Computed values

Formula, Space group, System, Functional, Remark, Result
Tm3B5O12, Pmna, Tm_i, r²SCAN with HSE06 band edges, 4f levels left out, trap level Et − Ev (0/-1) 6.50 eV; trap depth Ec − Et (0/-1) 0.67 eV
FeOCl-type titanium nitride bromide, -, Br_N, r²SCAN+rVV10 with HSE06 band edges, further charges may be stable, trap level Et − Ev (+2/+1) 1.56 eV; trap depth Ec − Et (+2/+1) 0.04 eV; trap depth Ec − Et (+1/0) 0.01 eV
antifluorite disodium sulfide, -, V_S, HSE06, further charges may be stable, trap level Et − Ev (+2/+1) 1.51 eV; trap depth Ec − Et (+2/+1) 2.02 eV; trap level Et − Ev (+1/0) 2.50 eV; trap depth Ec − Et (+1/0) 1.03 eV
Rb2Li2SiO4, P-1, "Mg on Li's site, site 2i at 0.43 0.19 0.44, in the growth that favours it most", r²SCAN with HSE06 band edges, further charges may be stable, defect formation energy E^f for a mid-gap Fermi level 0.15 eV
Cu2SiSe1.5S1.5, Cc, random alloy, HSE06, -, computed bandgap 1.88 eV
Mg3Si6P8, P4332, self-trapped electron, r2SCAN, no self-trapped carrier was found, polaron stabilization energy 0.00 eV
SbSe2, C2/m, "(20-1) slab, outermost layer Se, subsurface Se and Sb", r²SCAN+rVV10, -, cleavage energy 22.2 meV/Å²; tensile surface stress τ averaged over in-plane directions 0.2 N/m
Ta0.476Nb0.524Te2, C2/m, randomly substituted solid solution, r²SCAN+rVV10, -, enthalpy of formation -0.49 eV per atom
Cs(C2HO4)(C2H2O4)·2H2O, P-1, "(-121) slab, outermost layer O, subsurface O and H", r²SCAN+rVV10, -, position of filled surface states above the valence band edge 0.46 eV; tensile surface stress τ averaged over in-plane directions 0.2 N/m
Ba6Rh2P, C2/m, -, r²SCAN+rVV10, -, enthalpy of formation -0.47 eV per atom
ordered MnBr0.5Cl1.5, C2/m, -, r²SCAN+U+rVV10, -, "computed smallest direct band-gap energy Eg,dir 3.61 eV"
kyawthuite (bismuth antimonate), -, Pb_Bi, DD-RSH-CAM, -, trap level Et − Ev (+1/0) 1.07 eV; trap depth Ec − Et (+1/0) 3.99 eV; trap level Et − Ev (0/-1) 1.66 eV; trap depth Ec − Et (0/-1) 3.40 eV
SnB2O3F2, P31m, "S on F's site, in the growth that favours it most", r²SCAN+rVV10 with HSE06 band edges, further charges may be stable, formation energy at the VBM for charge state 0 2.36 eV; formation energy at the VBM for charge state -1 4.54 eV
CuInZrSe3, Cmcm, "Zr_Cu, under the most favorable growth conditions for the defect", r²SCAN with HSE06 band edges, further charges may be stable, formation energy at the VBM for charge state +3 0.13 eV; formation energy at the VBM for charge state +2 0.69 eV; formation energy at the VBM for charge state +1 1.36 eV; formation energy at the VBM for charge state 0 2.15 eV
CdIn4P4Se, R3m, "(11-20) slab, outermost layer CdIn4P4Se, subsurface CdIn4P4Se, from the bulk band edges", r²SCAN+rVV10, -, electron affinity (EA) 4.53 eV
Y2Sc4Ge3O2, I4/mmm, "(103) surface, ending in Ge over Sc", r2SCAN, -, "surface relaxation Δz of the outer Ge atoms (relative to the slab center, outward positive) -0.22 Å"